DFT results

Formula	Symmetry	System	Method	Remark	Result
a free-standing (010) film of 6 cation layers cut from monoclinic (P21/c) Hf0.5Zr0.5O2	-	Hf and Zr in alternate planes, with 1 × (O replaced by 2 F) on each face per 27 Å² cell	one-shot HSE06 on r2SCAN+rVV10 orbitals and geometries	not checked against measurements; the k-mesh can miss a band edge	ionisation energy (face with the higher vacuum level) 9.10 eV; ionisation energy (face with the lower vacuum level) 8.83 eV; electron affinity (face with the higher vacuum level) 3.41 eV; electron affinity (face with the lower vacuum level) 3.14 eV; calculated band gap (counting any surface states) 5.7 eV
tetragonal (P42/nmc) phase of ZrO2 with cation-site Sc on 3.12% of cation sites and anion-site Cl on 1.56% of anion sites	-	fully relaxed Zr31ScO63Cl supercell, one special quasi-random structure	r2SCAN+rVV10	-	density 5.947 g/cm³; effective polar phonon frequency 180 cm-1
the reaction Rh(CH3)(CO)2* + H* → Rh(CO)2* + CH4* on Rh(211)	-	-	RPBE//rev-vdW-DF2	-	activation barrier from the separately adsorbed reactants 0.56 eV
maldonite (Au2Bi)	-	r2SCAN-optimized geometry	DFT (r2SCAN)	-	mean Fermi velocity 9.09 ×10⁵ m/s
bare NiSi(010), in the setting Pnma, whose b is the shortest axis	-	Ga atom (in C2H5Ga; bonded to C, and to 2 Ni of the surface) of reacted GaEt3 (split into C2H5Ga (on Ni) and 2 × C2H5 (on Si)), coverage 0.89 per nm²	PBEsol ΔSCF on r2SCAN+rVV10 geometries	not checked against measurements; the thin slab distorts; the surface is metastable, as it has a lower form; other products may be lower	core-level Ga 2p3/2 binding-energy shift (relative to Ga bonded to 3 C in gaseous GaEt3, after adding the adsorbate-free surface's work function) -1.32 eV
loss of hydrogen to the surface, cyclo[CCH2CH2CHCHCHCH2CH]* → cyclo[CCH2CHCHCHCHCH2CH]* + H*, on Al-terminated θ-CuAl2(001)	-	-	rev-vdW-DF2	-	C-H distance in the transition state (breaking bond) 1.89 Å; magnitude of the transition state's imaginary frequency (rigid slab) 589 cm-1; net Bader charge on the adsorbate in the transition state -2.87 e; zero-point correction to the forward barrier -0.20 eV
gaseous ZrI4	-	-	PBE0-D3(BJ)	-	dipole moment 0.00 D; HOMO energy -7.91 eV; calculated HOMO-LUMO gap 4.91 eV; zero-point energy 7.1 kJ/mol; standard entropy at 298 K 421 J/(mol K); harmonic wavenumber of the strongest infrared band 262 cm-1
one W atom on free-standing monolayer 1H-MoS2 with one S vacancy in the top face, under 2% biaxial tensile strain	-	at the site where it settles coming from above, 80 atoms per repeat unit of the sheet	r2SCAN+rVV10	-	highest filled level relative to the vacuum (on the atom's side) -5.40 eV; lowest empty level relative to the vacuum (on the atom's side) -4.81 eV
gas-phase reaction Al(C2H5)2(CH3O) → Al(C2H5)2 + CH3O	-	-	CCSD(T)//PBE0-D3(BJ)	not checked against measurements	reaction enthalpy at 298 K 490.3 kJ/mol
Ni3Si	Pm-3m, no. 221	vacancy-mediated Si self-diffusion jump, jump distance 3.46 Å, fractional displacement (1, 0, 0)	DFT (r2SCAN)	not checked against measurements; not relaxed in its magnetic state	energy barrier 2.98 eV
sublimation 1/2 Al2(dmap)2(Me)4(s) → AlC7H18NO(g)	-	molecular crystal, P21/c, Z = 4 per primitive cell, hypothetical packing taken from the In analogue, ordered model of a disordered structure	r2SCAN+rVV10//rev-vdW-DF2	the same calculation in rev-vdW-DF2 missed its lab check on differences between like compounds	static sublimation energy (no vibrations) 129.7 kJ/mol; sublimation enthalpy at 298 K (estimated as the static energy minus 2RT) 124.8 kJ/mol
dissociation of BrCN⁻ into CN and Br⁻ in the gas phase	-	parent molecule: cyanogen bromide	ωB97M-V//ωB97X-D3(BJ)	not checked against measurements	dissociation energy at 0 K 2.09 eV
bare zinc-blende ZnS(110)	-	-	PBEsol ΔSCF on r2SCAN+rVV10 geometries	its lab check passed, but had no case like this; its calibration, in a metal, may not carry over	core-level Zn 2p3/2 binding energy (interior line, about 4 Å deep, from the vacuum level, calibrated to one measured line) 1027.20 eV
the gas-phase reaction Ag(EtCp) → Ag + EtCp	-	-	PBE0-D3(BJ)	-	shortest Ag-C distance to the leaving ligand in the reactant 2.157 Å; longest Ag-C distance to the leaving ligand in the reactant 3.501 Å; total Wiberg-Mayer bond order to the leaving ligand 0.89; relaxed force constant of the bond that breaks 125 N/m; Bader charge on the leaving ligand in the reactant -0.34 e; electronic dissociation energy to unrelaxed fragments 164 kJ/mol
a-C:H (36 at.% H, C96H54)	-	one Ar atom, site: one cell's bottleneck, ring: 24 C, center to nearest atom of undisturbed glass: 1.72 Å, shortest contact: Ar–H 2.09 Å	r2SCAN on r2SCAN+rVV10 geometries	not checked against measurements; the glass is a bond-switching model	barrier to permeation (highest point of the easiest path through the glass, relative to the free gas) 1.82 eV; barrier to diffusion (highest point of the easiest path through the glass, relative to the lowest site) 1.85 eV
vacancy-compensated Sb-doped Hf0.5Zr0.5O2 (monoclinic, P21/c) with 6.25% Sb on cation sites and 1.56% vacancies on O sites	-	fully relaxed Hf15Zr15Sb2O63 supercell, one special quasi-random structure	r2SCAN+rVV10	not checked against measurements	mean optical permittivity 4.87
PtSi	Pnma, no. 62	free-standing (010) nanofilm (thickness 0.72 nm), thickness of 4 atomic planes	DFT (r2SCAN)	this method missed its lab check on elements' work functions	work function 4.94 eV
rock-salt AlN co-doped with 4.17 at.% Zn and 4.17 at.% Zr (cation basis)	-	fully relaxed Al44Zn2Zr2N48 supercell, one special quasi-random structure	HSE06 on r2SCAN+rVV10 geometries	not checked against measurements	highest filled level relative to the wurtzite phase's (aligned at the anions) 0.62 eV; lowest empty level relative to the wurtzite phase's (aligned at the anions) -0.36 eV
Al3V	I4/mmm, no. 139	site-exchange disorder, D022 phase, LRO parameter η = 0.00, with 1 fully ordered and 0 fully disordered, no thermal vibrations, isotropic average	r2SCAN + Kubo-Greenwood on PBEsol geometries	not checked against measurements; run without spin, though such a defect may be magnetic; a cell changed shape, which a film might not allow	residual resistivity 141 μΩ cm
the gas-phase dissociative ionization e⁻ + Sc(OH)3 → Sc(OH)2⁺ + OH + 2 e⁻	-	-	r2SCAN-D4//ωB97X-D3(BJ)	not checked against measurements	thermochemical threshold energy at 0 K 11.22 eV
tetragonal OSn	-	substitutional Sr impurity at the Sn site (Sr_Sn)	DD-RSH-CAM	-	distance from the Sr atom to its nearest neighbour, O (charge 0) 2.42 Å; displacement of the Sr atom from the lattice site (charge 0) 0.14 Å
CSnTi2 MAX phase	-	-	RPBE + Boltzmann transport	the same calculation in r2SCAN missed its lab check	phonon-limited resistivity at 295 K (along a) 12.1 μΩ cm; phonon-limited resistivity at 295 K (along c) 31.0 μΩ cm; phonon-limited resistivity at 295 K (averaged over directions) 15.1 μΩ cm
the gas-phase dissociative ionization e⁻ + MgCl(NHtBu) → MgCl + NHtBu⁺ (rearranged) + 2 e⁻	-	-	B2GP-PLYP-D3(BJ)//ωB97X-D3(BJ)	not checked against measurements	thermochemical threshold energy at 0 K 8.19 eV
gaseous In(O)H	-	name: hydridooxoindium	ωB97M-V without VV10//ωB97X-D3(BJ)	-	dipole moment 5.21 D
pristine Mo(110)	-	reaction C5H13O2Si* → C3H7* + C2H6O2Si* at a full inhibitor layer of trimethoxy(propyl)silane (bound by Si(nPr)(OMe)3 → SiC5H13O2* + CH2O* + ½ H2; 2.0 per nm²), 1.54 nm² supercell	r2SCAN+rVV10	this method missed its lab check on layers' densities and losses; a higher saddle may lie on the way	activation barrier 0.88 eV
bare TiN(100)	-	reaction [C2H3O2]* + Ru(chd)(CO)3 → [C2H3O2]Ru(chd)(CO)2* + CO (Ru(chd)(CO)3 = tricarbonyl(1,3-cyclohexadiene)ruthenium) at a full inhibitor layer of acetic acid (bound by AcOH → C2H3O2* + ½ H2; 5.6 per nm²), 1.78 nm² cell, gas at 10 Pa	transition-state theory on optB88-vdW//r2SCAN+rVV10	not checked against measurements; from a constrained structure, not a true saddle; its electronic state is in doubt; the final products' energy is unknown; with estimated vibrations	log10 of the net rate per site in s⁻¹, ignoring competing reactions (150 °C) -45.5; log10 of the net rate per site in s⁻¹, ignoring competing reactions (250 °C) -37.4; log10 of the net rate per site in s⁻¹, ignoring competing reactions (350 °C) -31.8
H3PO4-induced splitting of Si(OSiH3)(OH)2-OSiH3 (SiO2 model cluster) at its Si–O bond with H3O⁺ as co-reactant under aqueous conditions	-	3 additional explicit water molecules, 1 M preassociated etchant, associative pathway	PBE0-D3(BJ)/SMD//B3LYP-D4	this method missed its lab check	Gibbs energy barrier at 25 °C (largest rise from the reactants or any minimum reached first) 63.5 kJ/mol; log10 of the Eyring rate per bond in s⁻¹ (25 °C, 1 mol/L of preassociated etchant) 1.7
single Ca atom adsorbed on unsupported monolayer h-BN with an O-substituted B vacancy (3 rim sites occupied by O)	-	-	RPBE on r2SCAN+rVV10 geometries	the same calculation in r2SCAN+rVV10 missed its lab check	binding energy (at its deepest site, against the free atom, positive if bound) 0.02 eV; energy relative to the free atom (at the transition state for passing through) 2.43 eV; energy relative to an adatom on the pristine sheet (at its deepest site) -0.12 eV; energy relative to an adatom on the pristine sheet (at the transition state for passing through) 2.33 eV
amorphous Si3N4 with 4.3 NH2 and 4.3 NH per nm², carrying the product of Ru(chd)(CO)3 → Ru(chd)(CO)2* + CO	-	reaction Ru(chd)(CO)2* + H2 → Ru(chd)(CO)2(H2) (which leaves the surface), cell footprint 1.16 nm², gas pressure set to 10 Pa	transition-state theory on optB88-vdW//r2SCAN+rVV10	not checked against measurements; its edge-sharing tetrahedra may be unusually reactive; one patch of a glass that a learned potential made; the slab has a lower form	Arrhenius activation energy of the reaction from the adsorbed state (250 °C) 0.84 eV; log10 of the rate constant of the reaction from the adsorbed state in s⁻¹ (250 °C) 4.4; log10 of the reverse rate constant in s⁻¹ (250 °C) 9.5; Arrhenius activation energy of desorption of the gaseous product (250 °C) 0.67 eV; log10 of the rate constant of desorption of the gaseous product in s⁻¹ (250 °C) 11.2; log10 of the reaction probability per collision (250 °C) -7.6
gas-phase dissociative ionization e⁻ + C5Me5H → C10H15⁺ (SMILES [CH2]C1=C(C)C(C)C(C)=C1C) + H + 2 e⁻	-	parent molecule: pentamethylcyclopentadiene	r2SCAN-D4//ωB97X-D3(BJ)	-	thermochemical threshold energy at 0 K 10.09 eV
loss of one H atom from adsorbed CH3C(CH3)NCCH3 to the surface, forming CH3C(CH2)NCCH3* and H*, on Si-terminated CoSi2(111)	-	-	optB88-vdW//rev-vdW-DF2	not checked against measurements	reaction energy (each species adsorbed separately) 0.20 eV
bare amorphous InGaZnO4	-	C atom (in CH3; bonded to 3 H, and to In of the surface) of reacted (3-dimethylaminopropyl)dimethylindium (split into C6H15InN (on O) and CH3 (on In)), coverage 0.86 per nm²	r2SCAN ΔSCF on r2SCAN+rVV10 geometries	not checked against measurements; one small patch, and a learned potential made the glass; other products may be lower	core-level C 1s binding-energy shift (relative to C bonded to 3 H and In in gaseous InMe2(dmp)) 0.78 eV; initial-state part of the C 1s shift (relative to C bonded to 3 H and In in gaseous InMe2(dmp)) 1.88 eV; final-state (screening) part of the C 1s shift (relative to C bonded to 3 H and In in gaseous InMe2(dmp)) -1.10 eV